| Compound | Space group | Functional | Result | measured |
|---|---|---|---|---|
| C₄N₆ | Cmce, no. 64 | r2SCAN+rVV10 | density ρ 1.65 g/cm3; decomposition energy (negative if stable) 711 meV per atom; cohesive energy 5.27 eV atom⁻¹ | - |
| strontium zirconium platinum germanide (Sr₂ZrPt₇Ge₃) | I4̄m2, no. 119 | r²SCAN | density ρ 12.37 g/cm3; decomposition energy (negative if stable) 3 meV per atom; cohesive energy 5.61 eV atom⁻¹; density of states at the Fermi energy 0.37 per eV per atom | - |
| perovskite DyCrO₃ | - | r2SCAN+U | density ρ 7.99 g/cm3; decomposition energy (negative if stable) -67 meV per atom | density = 7850 kg/m³ |
| K₂CaP₂O₆ | R3̄m, no. 166 | r²SCAN | density ρ 2.77 g/cm3; decomposition energy (negative if stable) 5 meV per atom; cohesive energy 5.15 eV atom⁻¹ | - |
| titanium indium carbide (Ti₂InC) | P6₃/mmc, no. 194 | r²SCAN | density ρ 6.16 g/cm3; decomposition energy (negative if stable) -42 meV per atom; cohesive energy 5.64 eV atom⁻¹; density of states at the Fermi energy 0.28 per eV per atom | density = 6.2 g/cm³ (theoretical density from lattice parameters) |
| ε-Au₃In | - | r²SCAN | density ρ 15.93 g/cm3; decomposition energy (negative if stable) 1 meV per atom; cohesive energy 3.31 eV atom⁻¹; density of states at the Fermi energy 0.31 per eV per atom | - |
| HgP2 | P63/mmc | r2SCAN+rVV10 | density ρ 6.46 g/cm3; decomposition energy (negative if stable) 38 meV per atom; cohesive energy 2.57 eV atom⁻¹ | - |
| yttrium copper telluride (Y₇Cu₂Te₂) | Imm2, no. 44 | r2SCAN+rVV10 | density ρ 5.63 g/cm3; decomposition energy (negative if stable) -7 meV per atom; cohesive energy 4.65 eV atom⁻¹; density of states at the Fermi energy 0.63 per eV per atom | - |
| palladium gallium telluride (Pd₃₂Ga₃Te₉) | R3, no. 146 | r²SCAN | density ρ 10.87 g/cm3; decomposition energy (negative if stable) 8 meV per atom; cohesive energy 3.99 eV atom⁻¹; density of states at the Fermi energy 0.38 per eV per atom | - |
| Ta-W compound Ta₁₃W₃ | Amm2, no. 38 | r2SCAN+rVV10 | density ρ 17.29 g/cm3; decomposition energy (negative if stable) 21 meV per atom; cohesive energy 8.38 eV atom⁻¹; density of states at the Fermi energy 1.04 per eV per atom | - |
| ordered HgSe₀.₅S₀.₅ | P4̄m2, no. 115 | r2SCAN+rVV10 | density ρ 7.80 g/cm3; decomposition energy (negative if stable) 38 meV per atom; cohesive energy 2.03 eV atom⁻¹; density of states at the Fermi energy 0.01 per eV per atom | - |
| cristobalite-type BAsO₄ | I4̄, no. 82 | r2SCAN+rVV10 | density ρ 3.72 g/cm3; cohesive energy 5.28 eV atom⁻¹ | density = 3.64 g/cm³ (tetragonal, 298 K) |
| Ag4TeSe2 | P1 | r²SCAN | density ρ 7.25 g/cm3; decomposition energy (negative if stable) 38 meV per atom; cohesive energy 2.76 eV atom⁻¹ | - |
| rock-salt ZrN | Fm3̄m, no. 225 | r²SCAN | density ρ 7.25 g/cm3; decomposition energy (negative if stable) 16 meV per atom; cohesive energy 7.17 eV atom⁻¹; density of states at the Fermi energy 0.32 per eV per atom | density = 7.3 g/cm³ (rocksalt, X-ray density), cohesive energy = 7.51 eV per atom (cubic, atomization energy from thermochemical data at 298 K) |
| ordered CuGaTe₀.₅Se₁.₅ | C2, no. 5 | r2SCAN+rVV10 | density ρ 5.74 g/cm3; decomposition energy (negative if stable) 14 meV per atom; cohesive energy 3.60 eV atom⁻¹ | - |
| Hf₈C₃N₂ | C2/m, no. 12 | r²SCAN | density ρ 12.86 g/cm3; decomposition energy (negative if stable) 19 meV per atom; cohesive energy 7.56 eV atom⁻¹; density of states at the Fermi energy 0.37 per eV per atom | - |
| dysprosium tin oxide (Dy₂Sn₂O₇) | Fd3̄m, no. 227 | r2SCAN0 | density ρ 8.15 g/cm3; decomposition energy (negative if stable) -74 meV per atom | - |
| spinel MnGa₂O₄ | - | r2SCAN+U | density ρ 5.68 g/cm3; decomposition energy (negative if stable) -48 meV per atom | - |
| scandium zinc sulfide (Sc₄ZnS₂) | Cmcm, no. 63 | r²SCAN | density ρ 3.75 g/cm3; decomposition energy (negative if stable) 8 meV per atom; cohesive energy 4.69 eV atom⁻¹; density of states at the Fermi energy 0.73 per eV per atom | - |
| Ca2FeMoO6 | P21/c | r²SCAN | density ρ 4.76 g/cm3; decomposition energy (negative if stable) 11 meV per atom; cohesive energy 5.73 eV atom⁻¹; density of states at the Fermi energy 0.21 per eV per atom | - |
| Dy2O2IBr | P4mm | r2SCAN+rVV10 | density ρ 7.16 g/cm3; decomposition energy (negative if stable) 5 meV per atom | - |
| tantalum nickel boride (Ta₂NiB₂) | Immm, no. 71 | r²SCAN | density ρ 13.36 g/cm3; cohesive energy 7.32 eV atom⁻¹; density of states at the Fermi energy 0.42 per eV per atom | - |
| La-Pd-Al compound La₅Pd₂Al₃ | Cmcm, no. 63 | r²SCAN | density ρ 6.04 g/cm3; decomposition energy (negative if stable) 28 meV per atom; cohesive energy 4.45 eV atom⁻¹; density of states at the Fermi energy 0.75 per eV per atom | - |
| lithium lanthanum nickel germanide (LiLa₂Ni₄Ge₃) | P4̄m2, no. 115 | r²SCAN | density ρ 7.23 g/cm3; decomposition energy (negative if stable) 5 meV per atom; cohesive energy 4.56 eV atom⁻¹; density of states at the Fermi energy 0.71 per eV per atom | - |